DFT results

Task: estimate the SCAN+rVV10 result for an As dopant on a Te site (As<sub>Te</sub>) (site 1 of 4) in trigonal HfTiSe<sub>2</sub>Te<sub>2</sub> (#156) (substitution level 1/12).
Answer: mean density of states in a window of roughly ±0.4 eV centred on E<sub>F</sub> 0.327 states/eV per atom

Q: What does DFT (PBEsol) give for a neutral Pt vacancy defect (Vac<sub>Pt</sub>) in cubic Ra<sub>2</sub>ScPtO<sub>6</sub> (#225) (supercell of 40 atoms)?
A: The mean density of states in a window of roughly ±0.4 eV centred on E<sub>F</sub> is 0.687 states/eV per atom.

Task: estimate the r2SCAN meta-GGA result for a (11-20)-oriented surface of rhombohedral Co<sub>3</sub>Pd<sub>3</sub>Ni (#160) (slab thickness = 3.9 Å).
Answer: work function φ 4.49 eV

Task: estimate the r2SCAN meta-GGA result for Zr4V3Fe3W2 (R-3m).
Answer: average volume per atom 16.4 Å³/atom

Q: What does r2SCAN meta-GGA give for a Fe dopant on a Pt site (Fe<sub>Pt</sub>) (next to 6 Zn) in orthorhombic La<sub>2</sub>Pt<sub>5</sub>Zn<sub>5</sub> (#47) (substitution level 1/10)?
A: The mean density of states in a window of roughly ±0.4 eV centred on E<sub>F</sub> is 0.486 states/eV per atom, the spin polarization P close to the Fermi level is -8.56 %, the total magnetic moment per cell is 3.005 Bohr magnetons and the largest local magnetic moment (spin contribution) is 3.149 Bohr magnetons.

Task: estimate the HSE06 hybrid DFT result for a (010)-oriented surface of monoclinic La<sub>2</sub>YIn<sub>3</sub>Te<sub>6</sub> (#12) (slab thickness = 13.3 Å).
Answer: surface energy per unit area 0.46 J/m^2

Q: What does r2SCAN meta-GGA give for neutral antisite In on the Al sublattice (In<sub>Al</sub>) (site 2 of 5) in monoclinic InAl<sub>7</sub>PAs<sub>7</sub> (#8) (supercell of 32 atoms)?
A: The average outward relaxation of the first-neighbor shell around the defect is 0.126 angstrom and the largest atomic shift in the host crystal is 0.150 angstrom.

Q: What does DFT (PBEsol) give for a Cd dopant on an In site (Cd<sub>In</sub>) in tetragonal ScZr<sub>9</sub>In<sub>2</sub> (#123) (substitution level 1/8)?
A: The energy of substitution is 0.62 eV.

Q: What does r2SCAN meta-GGA give for a (100)-oriented surface of tetragonal Ru<sub>4</sub>Rh<sub>5</sub> (#139) (slab thickness = 8.0 Å)?
A: The mean density of states in a window of roughly ±0.2 eV centred on E<sub>F</sub> is 1.203 states/eV per atom.

Task: estimate the r2SCAN meta-GGA result for tetragonal BaAu<sub>2</sub>SnSb (#119).
Answer: average volume per atom 26.9 Å³/atom

Task: estimate the r2SCAN meta-GGA result for the (110) surface of MoCoGa (F-43m) (9.8 Å film).
Answer: average nearest-neighbour interatomic distance 2.358 angstrom, film thickness t from the outermost nuclear positions 7.997 angstrom and closest atom–atom distance 2.322 angstrom

Task: estimate the PET-OMat-S (machine-learned potential) result for tetragonal LaZrPd<sub>2</sub> (#123).
Answer: polycrystalline shear modulus in the Voigt-Reuss-Hill approximation 20.13 GPa, Young's modulus (Voigt–Reuss–Hill average) 56.00 GPa, elastic constant C<sub>11</sub> 113.2 GPa, elastic constant C<sub>12</sub> 77.62 GPa, elastic constant C<sub>13</sub> 67.01 GPa and elastic constant C<sub>33</sub> 122.7 GPa

Q: What does MS1 give for a neutral Ba vacancy defect (Vac<sub>Ba</sub>) in orthorhombic BaSn<sub>2</sub>Te<sub>3</sub> (#26) (24-atom simulation cell, with respect to the elemental phases) (remark: doubtful: it includes the strain energy of another functional's geometry)?
A: The ΔE<sub>f</sub> is 4.40 eV.

Q: What does HSE06+D3(BJ) give for a Cl dopant on a S site (Cl<sub>S</sub>) in triclinic InHS (#2) (substitution level 1/8) (remark: doubtful: it includes the strain energy of another functional's geometry)?
A: The energy of substitution is 0.99 eV.

Q: What does HSE06 hybrid DFT give for the (10-10) surface of Ta2RuFe3 (P63/mmc) (4.1 Å film)?
A: The mean density of states in a window of roughly ±0.2 eV centred on E<sub>F</sub> is 0.478 states/eV per atom, the spin polarization P close to the Fermi level is 14.67 % and the largest local magnetic moment (spin contribution) is 3.337 Bohr magnetons.

Q: What does r2SCAN meta-GGA give for a (001)-oriented surface of orthorhombic Cs<sub>2</sub>HgBr (#63) (slab thickness = 10.3 Å)?
A: The average nearest-neighbour interatomic distance is 3.422 angstrom, the film thickness t from the outermost nuclear positions is 8.256 angstrom and the closest atom–atom distance is 2.978 angstrom.